Computed values

At the optB86b-vdW level, TaAl3 [I4/mmm] shows an energy of formation of -0.23 eV/atom.